{"formula": "triclinic HfTa₄Nb₂C₇", "sg": "P-1, no. 2", "case": "neutral niobium vacancy defect, 28-atom simulation cell", "xc": "r²SCAN", "mean radial displacement of the defect's first coordination shell (positive outward) [Å]": 0.058, "max. displacement of host atoms [Å]": 0.113}
{"formula": "tetragonal Mg₂LaPd₂", "sg": "I4/mmm, no. 139", "xc": "HSE", "remark": "doubtful: it includes the strain energy of another functional's geometry", "formation energy per atom [eV atom⁻¹]": -0.77}
{"formula": "(010) orthorhombic InGaAlSb₃ surface", "sg": "Amm2, no. 38", "case": "8.7 Å thin film", "xc": "TM", "remark": "doubtful: it includes the strain energy of another functional's geometry", "E_surf [J/m2]": 0.60}
{"formula": "4Hb-tantalum diselenide", "sg": "P6₃/mmc, no. 194", "xc": "r²SCAN+D3(BJ)", "DOS within ~0.4 eV of EF [states/eV per atom]": 0.530}
{"formula": "ilmenite NiTiO3", "sg": "R-3", "case": "Fe substituting for Ti, 1 in 8", "xc": "r²SCAN+rVV10", "remark": "not the ground state; doubtful: it includes the strain energy of another functional's geometry", "ΔE_sub [eV]": 6.27}
{"formula": "tetragonal TaRuCu₂", "sg": "I4/mmm, no. 139", "xc": "PET-MAD-S 1.6 (machine-learned potential)", "VRH shear modulus G [GPa]": 51.63, "isotropic Young's modulus in the Voigt–Reuss–Hill (VRH) scheme [GPa]": 142.0, "single-crystal elastic constant C11 [GPa]": 266.2, "single-crystal elastic constant C12 [GPa]": 258.6, "single-crystal elastic constant C13 [GPa]": 117.3, "single-crystal elastic constant C33 [GPa]": 238.6}
{"formula": "triclinic Cu₄Ge₂Te₃Se₃", "sg": "P1, no. 1", "xc": "r²SCAN", "mass density [g cm⁻³]": 5.858, "mean distance to the closest neighbouring atom [Å]": 2.439, "cell parameter a [Å]": 6.760, "b [Å]": 6.995, "unit cell dimension c [Å]": 7.018, "average nearest-neighbor distance around Se (CN = 4) [Å]": 2.410}
{"formula": "D022 TaPd3", "sg": "I4/mmm", "case": "Ag substituting for Pd (site 2 of 2), 1 in 27", "xc": "PET-OMat-S (machine-learned potential)", "ΔE_sub [eV]": 1.21}